Al (Fm3̄m), in biaxial tension in (111), equal strains in the plane, free along its normal / GGA-PBEsol / in-plane Cauchy stress (σ1 + σ2)/2 under 0.8% biaxial strain 1.05 GPa / in-plane Cauchy stress (σ1 + σ2)/2 under 2% biaxial strain 2.39 GPa / in-plane Cauchy stress (σ1 + σ2)/2 under 4% biaxial strain 4.15 GPa / in-plane Cauchy stress (σ1 + σ2)/2 under 6% biaxial strain 5.43 GPa / in-plane Cauchy stress (σ1 + σ2)/2 under 8% biaxial strain 6.23 GPa / in-plane Cauchy stress (σ1 + σ2)/2 under 10% biaxial strain 6.74 GPa
the (110) surface of cubic (fluorite, Fm-3m) CeO2, with water at a chemical potential of -1.0 eV from a free molecule's energy at 0 K, lowest termination found / r2SCAN+rVV10 (remark: not checked against measurements) / water coverage 9.6 H2O per nm²
Pd₂Si (P6̄2m), Hᵢ defect, most stable site, H taken from H2 gas / RPBE on rescaled r2SCAN geometries (remark: not checked against measurements) / E_sol (no ZPE) 0.79 eV / dissolution energy with r2SCAN zero-point correction 0.80 eV
HBr surface species on C54-TiSi₂(131) with Si and Ti in the outermost layer (axis lengths a < b < c) / optB88-vdW//rev-vdW-DF2 (remark: the same calculation in rev-vdW-DF2 missed its lab check; some starts fell apart, so it may be short-lived) / surface binding energy of the adsorbate, Eb (negative if bound) -0.24 eV
gas-phase reaction MeCpH → cyclo[C(CH2)CH2CHCHCH] + H, MeCpH: 1-methylcyclopentadiene / ωB97M-V//PBE0-D3(BJ) (remark: not checked against measurements) / reaction enthalpy ΔrH at T = 298 K 342.2 kJ mol⁻¹
amorphous mixed oxide of indium, gallium and zinc in the atomic proportions 4:2:3, Zn atom (bonded to 5 O at 1.95 to 2.19 Å), defect-free, quenched sample 1 / r2SCAN with semicore states (remark: such values missed their lab check; a learned potential made the glass) / ⁶⁷Zn quadrupolar coupling constant C_Q -13.6 MHz
polar orthorhombic (Pca21) Hf₀.₅Zr₀.₅O₂ with Al on 6.25% of the cation sites and compensating vacancies on 1.56% of the O sites, (111) film at -1% biaxial strain, one quasi-random Hf15Zr15Al2O63 cell, single domain, axis 1 the long one and 3 along the polarization as counted from fluorite / GGA-PBEsol (remark: not checked against measurements) / stiffness coefficient C11 348 GPa / stiffness coefficient C22 388 GPa / stiffness coefficient C33 387 GPa / stiffness coefficient C23 133 GPa / stiffness coefficient C13 113 GPa / stiffness coefficient C12 140 GPa
cubic diamond (C), Ga_C defect, charge -1 / r2SCAN meta-GGA / isotropic on-site force constant of Ga 45.2 eV/Å²